DFT (r2SCAN) run on As2 Ca2 Zn1 [Cmc2₁] finished: hull distance = 0.0 meV/atom, cohesive energy (E_coh) = 3.44 eV/atom, density = 4.14 g/cm^3
r2SCAN+SOC run on Y2Cl3 [C2/m], holes (remark: The undoped crystal's own electrons and holes change the coefficient by 10 μV/K or more up to 10¹⁸ per cm³ at 600 K and up to 10²⁰ at 900 K, and the second set's often at heavier doping and lower temperature too. Those values, of which some even have their sign reversed, hang on the gap, and on giving electrons and holes the same relaxation time. r2SCAN usually makes a gap too narrow. HSE06 gives these bands a gap of 1.22 eV) finished: (PF/τ)_max (300 K) = 9.5 ×10¹⁰ W/(m K² s), (PF/τ)_max (600 K) = 8.7 ×10¹⁰ W/(m K² s), (PF/τ)_max (900 K) = 7.1 ×10¹⁰ W/(m K² s)
r2SCAN+rVV10 run on Al1 In1 Se2 Te2 Zn1 [P1], T = 600 K finished: κ_lat = 2.5 W/(m K), isotopically pure κph = 2.5 W/(m K), lattice thermal conductivity at a grain size of 100 nm = 1.6 W/(m K), thermal diffusivity α (lattice only) = 1.7 mm²/s, CV = 1.43 MJ/(m³ K), mode-heat-capacity-weighted average anharmonic linewidth as a percentage of frequency = 2.5
r2SCAN+SOC run on SrAgP [P63/mmc], holes (remark: The undoped crystal's own electrons and holes change the coefficient by 10 μV/K or more up to 10¹⁸ per cm³ at 600 K and up to 10¹⁹ at 900 K, and the second set's often at heavier doping and lower temperature too. Those values hang on the gap, and on giving electrons and holes the same relaxation time. r2SCAN usually makes a gap too narrow. HSE06 gives these bands a gap of 0.89 eV) finished: Seebeck coefficient (1e+18 cm⁻³ doping, 300 K) = 370 μV K⁻¹, Seebeck coefficient (1e+19 cm⁻³ doping, 300 K) = 191 μV K⁻¹, Seebeck coefficient (1e+20 cm⁻³ doping, 300 K) = 61 μV K⁻¹
HSE06+SOC run on Sr2ZrO4 [Pbam], holes finished: Seebeck coefficient (1e+18 cm⁻³ doping, 900 K) = 816 μV K⁻¹, Seebeck coefficient (1e+19 cm⁻³ doping, 900 K) = 617 μV K⁻¹, Seebeck coefficient (1e+20 cm⁻³ doping, 900 K) = 420 μV K⁻¹, Seebeck coefficient (1e+21 cm⁻³ doping, 900 K) = 227 μV K⁻¹
r2SCAN+SOC run on Mg2InVN4 [Pmn21], electrons finished: Seebeck coefficient (1e+18 cm⁻³ doping, 300 K) = -754 μV K⁻¹, Seebeck coefficient (1e+19 cm⁻³ doping, 300 K) = -555 μV K⁻¹, Seebeck coefficient (1e+20 cm⁻³ doping, 300 K) = -357 μV K⁻¹, Seebeck coefficient (1e+21 cm⁻³ doping, 300 K) = -164 μV K⁻¹
r2SCAN+U run on Mo1 O6 Zr2 [P-1] finished: F_vib(50 K) = 70 meV/atom, F_vib(100 K) = 69 meV/atom, F_vib(200 K) = 63 meV/atom, F_vib(298 K) = 49 meV/atom, F_vib(600 K) = -28 meV/atom, F_vib(1000 K) = -186 meV/atom
r2SCAN+SOC run on As2 La1 P1 [Pm], negative charge carriers (e⁻) (remark: The undoped crystal's own electrons and holes change the coefficient by 10 μV/K or more up to 10¹⁹ per cm³ at 300 K, up to 10²⁰ at 600 K and up to 10²⁰ at 900 K, and the second set's often at heavier doping and lower temperature too. Those values hang on the overlap, and on giving electrons and holes the same relaxation time. r2SCAN can close a real gap. HSE06 gives these bands no gap) finished: Seebeck coefficient (1e+18 cm⁻³ doping, 900 K) = -36 μV K⁻¹, Seebeck coefficient (1e+19 cm⁻³ doping, 900 K) = -42 μV K⁻¹, Seebeck coefficient (1e+20 cm⁻³ doping, 900 K) = -83 μV K⁻¹